{"compound": "A-La2O3", "system": "silicon on the lanthanum site next to an oxygen monovacancy, charge +2, spin 1/2, on the O site with 6 La at a mean 2.73 Å, about Cs symmetry, nucleus: La with 6 O at 2.35 to 2.71 Å, with the most spin", "method": "PBEsol on HSE06 geometries", "remark": "the isotropic part lacks core polarization", "A_iso(¹³⁹La) [MHz]": 269, "anisotropic ¹³⁹La hyperfine coupling constant b (A∥ = a + 2b) [MHz]": 30.3}
{"compound": "HfZrO4", "space_group": "Pc", "system": "La on Hf's site next to Y on Hf's site, polar orthorhombic phase, Hf and Zr in alternate (001) planes, charge -1, spin 1/2, about C1 symmetry, nucleus: La with 8 O at 2.29 to 2.98 Å, part of the defect, 2.29 Å from the atom with the most spin", "method": "DFT-HSE06", "remark": "this charge is never the stable one; the isotropic part lacks core polarization", "A_iso(¹³⁹La) [MHz]": 134, "anisotropic ¹³⁹La hyperfine coupling constant b (A∥ = a + 2b) [MHz]": 52.7}